hydroxylated monoclinic HfO2(-111), with 2.3 terminal OH and 2.3 bridging OH per nm², surface Hf atom (bonded to 6 O, and to N of the adsorbate; 1.5 Å below the adsorbate-free surface's top heavy atom) beside the adsorbed product of the step O-Ta(NtBu)(NEt2)2* + H2O → O-Ta(NtBu)(NEt2)(OH)* + HNEt2 (earlier: Ta(NtBu)(NEt2)3 binds at O-H and loses NEt2 as HNEt2), coverage 0.76 per nm² / r2SCAN ΔSCF on r2SCAN+rVV10 geometries (remark: its lab check passed, but had no case like this; its calibration, in a metal, may not carry over; the product may have lower forms; less sure for a transition metal in a compound) / EB(Hf 4f7/2) (adsorbate-free surface E_vac = 0, calibrated to one experimental line): 21.23 eV